{"formula": "gas-phase dissociative ionization e⁻ + WCl5(SMe2) → WCl4(SMe2)⁺ + Cl + 2 e⁻", "xc": "B2GP-PLYP-D3(BJ)//ωB97X-D3(BJ)", "remark": "not checked against measurements", "thermochemical threshold energy at 0 K [eV]": 10.11}
{"formula": "electron-induced heterolytic cleavage HSO2 → S(O)H⁺ + O⁻ in the gas phase", "xc": "CCSD(T)//ωB97X-D3(BJ)", "remark": "not checked against measurements", "thermochemical threshold energy at 0 K [eV]": 12.25}
{"formula": "the gas-phase dissociative ionization e⁻ + GeH2MeCl → GeH2Me + Cl⁺ + 2 e⁻", "xc": "B2GP-PLYP-D3(BJ)//ωB97X-D3(BJ)", "remark": "not checked against measurements", "thermochemical threshold energy at 0 K [eV]": 17.11}
{"formula": "the gas-phase ion-pair formation e⁻ + HC3N → NCCC⁻ + H⁺ + e⁻", "case": "parent molecule: cyanoacetylene", "xc": "B2GP-PLYP-D3(BJ)//ωB97X-D3(BJ)", "remark": "not checked against measurements", "thermochemical threshold energy at 0 K [eV]": 15.01}